[r2SCAN] dolomite-type barium titanium borate (R3̄): density = 4.18 g/cm^3, formation energy with respect to competing phases = -9 meV atom⁻¹, cohesion energy = 6.67 eV per atom
[r2SCAN+U] alpha-FeB₂O₄: density = 4.14 g/cm^3, formation energy with respect to competing phases = 30 meV atom⁻¹
[r2SCAN+rVV10] LiSbS₂ (C2/c): density = 3.81 g/cm^3, formation energy with respect to competing phases = 10 meV atom⁻¹, cohesion energy = 3.43 eV per atom
[r2SCAN+U] PdMnF₆ (R3̄): total magnetic moment per atom = 0.62 μB/atom
[HSE06] TaHg₂Br₆ (P1̄): computed direct gap Eg^dir = 1.91 eV
[r2SCAN] Mn₂ZnTe₄ (Fd3̄m): cell volume per atom = 27.4 Å^3/atom
[PBE] Cd₂La₃I (P4/mmm): cell volume per atom = 31.1 Å^3/atom
[r2SCAN] AuAgBr₂ (C2/m): total magnetic moment per atom = 0.00 μB/atom
[r2SCAN+U] V₅Li₂O₁₂ (P1): cell volume per atom = 13.9 Å^3/atom
[PBE] Mn2Co4BeSi (P4/mmm): total magnetic moment per atom = 1.00 μB/atom
[r2SCAN+rVV10] ThLiI₄ (P1̄): density = 5.72 g/cm^3, formation energy with respect to competing phases = 11 meV atom⁻¹, cohesion energy = 3.65 eV per atom, density of states at the Fermi energy = 0.13 per eV per atom
[r2SCAN+U] VFeCu₂O₄ (P2₁/m): cell volume per atom = 11.4 Å^3/atom
[HSE06] NbBa₂TlO₆ (Fm3̄m): cell volume per atom = 14.8 Å^3/atom
[r2SCAN] LiMn2AgAs2 (P4222): heat of formation = -0.44 eV per atom
[r2SCAN+rVV10] Pb2PaO4I (P4/mmm): total magnetic moment per atom = 0.00 μB/atom
[r2SCAN+U] ramsdellite MnO2 (Pnma): energy of the lowest non-ferromagnetic order relative to the ferromagnetic state = -25 meV per magnetic atom